Simulation summary

Formula & Space group & System & Functional & Remark & Result & expt. \\
\hline
MoTiSi2 & Pmn2_1 & (1 0 0) surface, thickness t = 3.9 Å & r²SCAN & - & electronic DOS in a window of about ±0.2 eV centered on the Fermi energy 0.728 states/eV per atom & - \\
L10 GaMn & - & - & AM05 & - & electronic DOS in a window of about ±0.2 eV centered on the Fermi energy 0.507 states/eV per atom; average v_F 4.868 10⁵ m/s; DOS spin polarization near E_F -32.09 %; maximum local spin moment 2.542 μB & - \\
NbHfC2 & R-3m & (10-10) surface, thickness t = 5.5 Å & GGA-PBE & - & electronic DOS in a window of about ±0.2 eV centered on the Fermi energy 0.566 states/eV per atom & - \\
CuNiSb2 & P-3m1 & - & AM05 & - & electronic DOS in a window of about ±0.2 eV centered on the Fermi energy 0.385 states/eV per atom; average v_F 7.252 10⁵ m/s & - \\
nickel monosilicide & - & (001)-oriented slab, ≈11 Å thick, Ni → Pt substitution at the outermost Ni sites & GGA-PBEsol & - & electronic DOS in a window of about ±0.2 eV centered on the Fermi energy 0.402 states/eV per atom & - \\
MoO2 & - & (100) film, about 9 Å thick, with Se for the outermost O & PW91 & - & electronic DOS in a window of about ±0.2 eV centered on the Fermi energy 0.416 states/eV per atom; DOS spin polarization near E_F 0.47 %; maximum local spin moment 1.548 μB & - \\
tetrataenite (FeNi) & - & - & GGA-PBE & - & electronic DOS in a window of about ±0.2 eV centered on the Fermi energy 0.592 states/eV per atom; average v_F 4.911 10⁵ m/s; DOS spin polarization near E_F -41.61 %; maximum local spin moment 2.581 μB & Fe0.5Ni0.5 (alloy, Fm-3m): ordered moment 2.54 μB (single crystal, for Fe, 300 K, disordered, neutron scattering) \\
L12 PtCu3 & - & (1 1 1) surface, thickness t = 6.5 Å & LDA & doubtful & electronic DOS in a window of about ±0.2 eV centered on the Fermi energy 0.302 states/eV per atom & - \\
Al2RuCo & P4/mmm & - & r²SCAN & - & electronic DOS in a window of about ±0.2 eV centered on the Fermi energy 0.460 states/eV per atom; average v_F 4.649 10⁵ m/s & - \\
CaSb2 & P21/m & (010) surface, 6.4 Å film & GGA-PBE & - & electronic DOS in a window of about ±0.2 eV centered on the Fermi energy 0.861 states/eV per atom & - \\
indium & Im-3m & (1 1 1) surface, thickness t = 8.6 Å & GGA-PBEsol & doubtful & electronic DOS in a window of about ±0.2 eV centered on the Fermi energy 0.381 states/eV per atom & - \\
ordered Sn0.5Ge0.5Sb & I-42d & (1 1 0) surface, thickness t = 11.5 Å & LDA & doubtful & electronic DOS in a window of about ±0.2 eV centered on the Fermi energy 0.462 states/eV per atom & - \\
Nb2CN & R-3m & (11-20) surface, 4.7 Å film & GGA-PBEsol & - & electronic DOS in a window of about ±0.2 eV centered on the Fermi energy 0.566 states/eV per atom & - \\
NaTl & Fd-3m & (001) surface, 9.6 Å film & GGA-PBE & doubtful & electronic DOS in a window of about ±0.2 eV centered on the Fermi energy 0.732 states/eV per atom & - \\
NiPtGeSi & Pmn2_1 & (1 0 0) surface, thickness t = 3.6 Å & GGA-PBE & - & electronic DOS in a window of about ±0.2 eV centered on the Fermi energy 0.589 states/eV per atom & - \\
GaPd2Sb & Pmn2_1 & (1 0 0) surface, thickness t = 3.7 Å & GGA-PBEsol & - & electronic DOS in a window of about ±0.2 eV centered on the Fermi energy 0.526 states/eV per atom & - \\
PtSnSe4 & P2/m & - & optB88-vdW & doubtful & electronic DOS in a window of about ±0.2 eV centered on the Fermi energy 0.078 states/eV per atom & - \\
FeNiB2 & Pmn21 & (010) surface, 15.3 Å film & GGA-PBEsol & doubtful & electronic DOS in a window of about ±0.2 eV centered on the Fermi energy 0.539 states/eV per atom & - \\
alpha-MoB2 & P6/mmm & (10-11) surface, 8.2 Å film & GGA-PBEsol & - & electronic DOS in a window of about ±0.2 eV centered on the Fermi energy 0.498 states/eV per atom & - \\
WMoN & I41md & (110) surface, 6.0 Å film & GGA-PBEsol & - & electronic DOS in a window of about ±0.2 eV centered on the Fermi energy 0.811 states/eV per atom & - \\
gamma-Ni3Mo & - & - & GGA-PBE & - & electronic DOS in a window of about ±0.2 eV centered on the Fermi energy 0.815 states/eV per atom & - \\
anti-CdI2-type silver subfluoride & - & (10-10) surface, thickness t = 5.1 Å & GGA-PBEsol & - & electronic DOS in a window of about ±0.2 eV centered on the Fermi energy 0.203 states/eV per atom & - \\
B27 iron monoboride & - & (0 0 1) surface, thickness t = 4.0 Å & GGA-PBEsol & - & electronic DOS in a window of about ±0.2 eV centered on the Fermi energy 0.411 states/eV per atom; DOS spin polarization near E_F -41.76 %; maximum local spin moment 2.292 μB & - \\
Al2Pd & Fm-3m & (3 1 1) surface, thickness t = 8.9 Å & r²SCAN & - & electronic DOS in a window of about ±0.2 eV centered on the Fermi energy 0.455 states/eV per atom & - \\